Computed values

We ran r2SCAN+rVV10 on Li2TlBiCl6 (space group R-3, No. 148) and found that its per-atom electron population of the occupied Cl(3p) states is 5.5 and its centroid of the occupied Cl 3p PDOS (E_VBM = 0) is -2.17 eV.

When Y4ScMg3 (space group P4/mmm, No. 123) is calculated with DFT (r2SCAN), the volume scaling exponent of the magnetic moment is 0.54 and the hydrostatic bulk modulus is 43.7 GPa.